DFT results

Crystal & Space group & Theory & Conduction-electron plasma energy [eV] \\
\hline
tetragonal Tm$_2$MgGe$_2$ & No. 127 & r2SCAN, from the optical spectrum & 2.85 \\